Calculated properties

SCAN predicts that the (110) surface of VAl (space group P4/mmm) (15.1 Å film) has a calculated E_gap of 0.00 eV.